{"formula": "Al2Zn9La", "sg": "No. 141", "xc": "a learned potential, Reuss's bound at 300 K, on a structure that the potential relaxed and DFT didn't", "Reuss bulk modulus at 300 K from a machine-learning interatomic potential [GPa]": 73.3}
{"formula": "Ga2Mg3La", "sg": "No. 12", "xc": "a learned potential, Reuss's bound at 300 K, on a structure that the potential relaxed and DFT didn't", "Reuss bulk modulus at 300 K from a machine-learning interatomic potential [GPa]": 51.4}
{"formula": "double perovskite LiBa2ReO6", "sg": "Fm-3m", "xc": "a learned potential, Reuss's bound at 300 K, on a structure that the potential relaxed and DFT didn't", "Reuss bulk modulus at 300 K from a machine-learning interatomic potential [GPa]": 92.5}
{"formula": "Cr2V3B6", "sg": "No. 65", "xc": "a learned potential, Reuss's bound at 300 K, on a structure that the potential relaxed and DFT didn't", "Reuss bulk modulus at 300 K from a machine-learning interatomic potential [GPa]": 272.6}
{"formula": "Sc3SbSe2", "sg": "No. 15", "xc": "a learned potential, Reuss's bound at 300 K, on a structure that the potential relaxed and DFT didn't", "Reuss bulk modulus at 300 K from a machine-learning interatomic potential [GPa]": 80.1}
{"formula": "Zr4CoN2", "sg": "Cmcm", "xc": "a learned potential, Reuss's bound at 300 K, on a structure that the potential relaxed and DFT didn't", "Reuss bulk modulus at 300 K from a machine-learning interatomic potential [GPa]": 186.1}
{"formula": "Ga9Rh2Sc3", "sg": "No. 71", "xc": "a learned potential, Reuss's bound at 300 K, on a structure that the potential relaxed and DFT didn't", "Reuss bulk modulus at 300 K from a machine-learning interatomic potential [GPa]": 106.8}
{"formula": "InAl(BO3)2", "sg": "R-3", "xc": "a learned potential, Reuss's bound at 300 K, on a structure that the potential relaxed and DFT didn't", "Reuss bulk modulus at 300 K from a machine-learning interatomic potential [GPa]": 195.4}
{"formula": "olivine-type ScLiSiO4", "xc": "a learned potential, Reuss's bound at 300 K, on a structure that the potential relaxed and DFT didn't", "Reuss bulk modulus at 300 K from a machine-learning interatomic potential [GPa]": 112.0, "measured": "bulk modulus = 118 GPa (olivine, single crystal, 300 K, isothermal, K' fixed at 4, high-pressure X-ray diffraction)"}